Calculated properties

compound, symmetry, case, method, remark, result
(01-15) Ca3(PO4)2 surface, "R-3, rhombohedral", -, DFT-r2SCAN, -, surface energy σ 0.80 J m-2
K3O, P63/mcm, -, r2SCAN+rVV10, -, ΔE_f -0.86 eV atom⁻¹
U4V2O13(SeO4)4, P-1, -, r2SCAN+D4, -, crystallographic density D_x 5.09 g/cm3; E_compound − E_competing phases 23 meV atom⁻¹
garnet-type Dy3Sc2Ga3O12, -, -, DFT-HSE06, 4f levels left out, "theoretical smallest direct band-gap energy E_g,dir 5.47 eV; theoretical E_g^SOC 5.45 eV"
Li2GaAlTe4, "I-4, tetragonal", -, HSE06+D3, -, volume 27.9 Å³/atom
Pd5AuPb2, P4/mmm, -, DFT-r2SCAN, -, ΔE_f -0.25 eV atom⁻¹
Au2TlAl3, "R-3m, rhombohedral", -, DFT-r2SCAN, -, modulus of elasticity in shear 20 GPa; Young's modulus E 55 GPa
Sr4Ta2O9, P-3c1, -, DFT-r2SCAN, -, B_0 107 GPa
Ba2PdSi, "P2_1/m, monoclinic", -, DFT-r2SCAN, -, volume 31.7 Å³/atom
Li2MgV4B10F2, "R-3m, rhombohedral", -, DFT-r2SCAN, -, theoretical E_g 0.00 eV
(10-10) Al5P3Te3 surface, "P6_3, hexagonal", -, DFT-r2SCAN, -, surface energy σ 0.33 J m-2
Sc2Te3, "R-3m, rhombohedral", -, DFT-r2SCAN, -, modulus of elasticity in shear 15 GPa; Young's modulus E 36 GPa
(01-14) La5Pt2Bi3Sb2 surface, "P-3m1, trigonal", -, DFT-r2SCAN, -, adsorption energy of intact H2 (r²SCAN) -0.12 eV
Cd4(BH4)Br7, P3m1, -, r2SCAN+rVV10, -, ΔE_f -0.69 eV atom⁻¹
(210) WFeSi surface, "Pnma, orthorhombic", -, DFT-r2SCAN, -, surface energy σ 2.05 J m-2
Nb2NSe2, "P6_3mc, hexagonal", -, r2SCAN+rVV10, -, ΔE_f -1.07 eV atom⁻¹
PtCu8, "P-3m1, trigonal", -, DFT-r2SCAN, -, crystallographic density D_x 10.85 g/cm3; E_compound − E_competing phases 1 meV atom⁻¹; cohesive energy 4.17 eV atom⁻¹; DOS at the Fermi level 0.26 per eV per atom
TlRh2O4, "Pmmn, orthorhombic", -, DFT-r2SCAN, -, B_0 85 GPa
(311) Hg2Ta2O7 pyrochlore surface, -, -, DFT-r2SCAN, -, surface energy σ 1.31 J m-2
TlRhS2, "R-3m, rhombohedral", -, r2SCAN+rVV10, -, magnetic moment 0.00 μB/atom
LiBa2CaLaSi2N6, "Cc, monoclinic", -, r2SCANh, -, ΔE_f -1.24 eV atom⁻¹
CuGeO3, "P-62m, hexagonal", -, r2SCAN+U+rVV10, -, ΔE_f -1.41 eV atom⁻¹
TlBi2, P6/mmm, (30-31) surface, r2SCAN+rVV10, -, surface energy σ 0.48 J m-2
CdIn4P4Se, "R3m, rhombohedral", -, r2SCAN+rVV10, -, modulus of elasticity in shear 29 GPa; Young's modulus E 76 GPa